DFT results

Calculations on an interstitial sulfur atom in monoclinic Fe7Ni3 (C2/m, #12) with r2SCAN yield a binding energy of one added S atom of -1.32 eV, a volume that one added S atom takes up of 17.8 Å³ and a change of the cell's net moment with one S atom added of -1.29 μB.
With r2SCAN, we obtain for an interstitial sulfur atom in cubic MnCo10B3 (Fm-3m, #225) a binding energy of one added S atom of -0.43 eV, a volume that one added S atom takes up of 5.5 Å³ and a change of the cell's net moment with one S atom added of -1.74 μB.
Calculations on an interstitial sulfur atom in hexagonal AlHf4N3 (P6_3/mmc, #194) with r2SCAN yield a binding energy of one added S atom of -0.15 eV, a volume that one added S atom takes up of 13.5 Å³ and a change of the cell's net moment with one S atom added of 0.00 μB.
With r2SCAN, we obtain for an interstitial sulfur atom in α-vanadium hemicarbide (remark: with one C atom pushed out of its site, with the framework broken) a binding energy of one added S atom of -0.24 eV.
Calculations on interstitial S in NaGaO2 (Pbca) with r2SCAN yield a binding energy of one added S atom of -2.01 eV, a volume that one added S atom takes up of 21.9 Å³ and a change of the cell's net moment with one S atom added of 0.00 μB.
With r²SCAN+rVV10, we obtain for interstitial S in Mg3CdSe4 (P-43m) a binding energy of one added S atom of -1.12 eV, a volume that one added S atom takes up of 18.5 Å³ and a change of the cell's net moment with one S atom added of 0.00 μB.
Calculations on interstitial S in HfTaC2 (R-3m) with r2SCAN (remark: with one C atom pushed out of its site, with the framework broken) yield a binding energy of one added S atom of -5.40 eV.
With r2SCAN, we obtain for an interstitial sulfur atom in trigonal Ni31Si12 (P321, #150) (remark: with the framework broken) a binding energy of one added S atom of -0.94 eV.
Calculations on an interstitial sulfur atom in orthorhombic TiPtSi (Pnma, #62) with r2SCAN yield a binding energy of one added S atom of -3.34 eV, a volume that one added S atom takes up of 19.4 Å³ and a change of the cell's net moment with one S atom added of 0.00 μB.
Calculations on an interstitial sulfur atom in monoclinic LuAM with r2SCAN yield a binding energy of one added S atom of -2.34 eV, a volume that one added S atom takes up of 10.0 Å³ and a change of the cell's net moment with one S atom added of 0.00 μB.
With r2SCAN, we obtain for an interstitial sulfur atom in orthorhombic TiV2C2 (Immm, #71) a binding energy of one added S atom of 0.80 eV, a volume that one added S atom takes up of 9.7 Å³ and a change of the cell's net moment with one S atom added of 0.00 μB.
With r²SCAN+rVV10, we obtain for an interstitial sulfur atom in cubic MgHg3Te4 (P-43m, #215) a binding energy of one added S atom of -0.68 eV, a volume that one added S atom takes up of 3.9 Å³ and a change of the cell's net moment with one S atom added of 0.00 μB.
With r2SCAN, we obtain for interstitial S in SrNb4O6 (P4/mmm) (remark: with one O atom pushed out of its site, with the framework broken) a binding energy of one added S atom of 0.49 eV.
Calculations on an interstitial sulfur atom in monoclinic La2Ir2Si (C2/c, #15) with r2SCAN yield a binding energy of one added S atom of 1.31 eV, a volume that one added S atom takes up of 20.5 Å³ and a change of the cell's net moment with one S atom added of 0.00 μB.
With r²SCAN+rVV10, we obtain for an interstitial sulfur atom in wurtzite magnesium telluride a binding energy of one added S atom of -0.53 eV, a volume that one added S atom takes up of 13.1 Å³ and a change of the cell's net moment with one S atom added of 0.00 μB.
Calculations on an interstitial sulfur atom in higher manganese silicide Mn4Si7 with r2SCAN (remark: with the framework broken) yield a binding energy of one added S atom of -4.59 eV.
Calculations on an interstitial sulfur atom in cubic In7AlP8 (F-43m, #216) with r2SCAN yield a binding energy of one added S atom of -0.68 eV, a volume that one added S atom takes up of 22.2 Å³ and a change of the cell's net moment with one S atom added of 0.00 μB.
With r2SCAN, we obtain for an interstitial sulfur atom in trigonal Ti6N (P-31m, #162) a binding energy of one added S atom of 2.33 eV, a volume that one added S atom takes up of 16.5 Å³ and a change of the cell's net moment with one S atom added of 0.00 μB.
Calculations on an interstitial sulfur atom in monoclinic Zr8CO3 (C2/m, #12) with r2SCAN (remark: with the framework broken) yield a binding energy of one added S atom of 2.12 eV.
With r2SCAN, we obtain for an interstitial sulfur atom in MAX-phase Ta2GaC a binding energy of one added S atom of -1.64 eV, a volume that one added S atom takes up of 17.1 Å³ and a change of the cell's net moment with one S atom added of 0.00 μB.